First-principles data

[r2SCAN] melt-quenched amorphous InGaZnO4 (quench rate 270 K/ps), Zn atom (neighbours O at 1.85, 1.88, 2.08 and 2.09 Å; nearest metal In at 3.10 Å; 2.75 Å from the defect) at interstitial H (charge +1; as a hydroxyl; nearest metals In at 2.4 Å, In at 2.6 Å, Zn at 2.8 Å, Zn at 2.8 Å and Ga at 2.8 Å) (remark: not checked against measurements; a learned potential made the glass; without the cell's charged background, about 0.2 eV higher per unit of positive charge; with the core hole its sign may differ): ΔE_B(Zn 1s, initial state) with respect to the pristine-film Zn average = -0.06 eV, initial-state Zn 1s core-level binding energy shift relative to the same atom in the defect-free structure = 0.56 eV
[r2SCAN] non-crystalline In–Ga–Zn oxide with [In]:[Ga]:[Zn] = 1:3:6, Zn atom (bonded to 4 O; 2.38 Å from the defect) at interstitial H (charge +1; as a hydroxyl; nearest metals Ga at 2.4 Å, Zn at 2.4 Å, Ga at 2.6 Å, In at 2.9 Å and Ga at 3.1 Å) (remark: not checked against measurements; a learned potential made the glass; without the cell's charged background, about 0.2 eV higher per unit of positive charge; with the core hole its sign may differ): ΔE_B(Zn 1s, initial state) with respect to the pristine-film Zn average = 0.43 eV, initial-state Zn 1s core-level binding energy shift relative to the same atom in the defect-free structure = 0.34 eV
[r2SCAN] non-crystalline In-Zn oxide of metal composition In:Zn = 1:3, Zn atom (bonded to 4 O; 3.60 Å from the defect) at an O vacancy (charge +2; the missing O was bonded to 1 In and 3 Zn; nearest metals Zn at 1.7 Å, In at 2.0 Å, Zn at 2.6 Å, Zn at 3.1 Å and Zn at 3.2 Å) (remark: not checked against measurements; a learned potential made the glass; without the cell's charged background, about 0.2 eV higher per unit of positive charge; with the core hole its sign may differ): ΔE_B(Zn 1s, initial state) with respect to the pristine-film Zn average = 0.34 eV, initial-state Zn 1s core-level binding energy shift relative to the same atom in the defect-free structure = 0.05 eV
[r2SCAN] non-crystalline In–Ga–Zn oxide with [In]:[Ga]:[Zn] = 1:1:4, Zn atom (bonded to 4 O; 3.59 Å from the defect) at interstitial H (charge -1; as H on metal; nearest metals Zn at 1.7 Å, Zn at 1.8 Å, Zn at 2.4 Å, Zn at 2.6 Å and Zn at 2.6 Å) (remark: not checked against measurements; a learned potential made the glass; usually not the lowest form at this charge; without the cell's charged background, about 0.2 eV higher per unit of positive charge; with the core hole its sign may differ): ΔE_B(Zn 1s, initial state) with respect to the pristine-film Zn average = -0.06 eV, initial-state Zn 1s core-level binding energy shift relative to the same atom in the defect-free structure = 0.02 eV